## LaCrF6 in Fm-3m
r2SCAN+U results
shortest Cr–F distance: 1.91 angstrom
shortest La–F distance: 2.33 angstrom